According to CCSD(T)//PBE0-D3(BJ), the gas-phase reaction Ru(CH2CHCH2)2(cod) → Ru(cod) + CH2CHCH2CH2CHCH2 (cod: 1,5-cyclooctadiene) (remark: not checked against measurements) has a reaction enthalpy at 298 K of 297.7 kJ/mol.
At the PBE0-D3(BJ)//ωB97X-D3(BJ) level, the gas-phase reaction MoO2Br2 + Si(OSiH3)3 → MoO2Br + SiBr(OSiH3)3 (second reactant: a molecular model of an E′ centre, which is a threefold Si with an unpaired electron; surface modeled: silica) (remark: not checked against measurements; the pair has a much lower bound form, so the molecule may stay on the site instead) shows a reaction enthalpy at 298 K of -67.8 kJ/mol.
According to optB88-vdW//PBE0-D3(BJ), the gas-phase reaction AlH2I → AlH + HI (remark: the same calculation in ωB97M-V missed its lab check) has a reaction enthalpy at 298 K of 251.6 kJ/mol.
According to CCSD(T)//PBE0-D3(BJ), the gas-phase reaction AlH2(tBu) → AlH + isobutane (remark: not checked against measurements) has a reaction enthalpy at 298 K of 83.0 kJ/mol.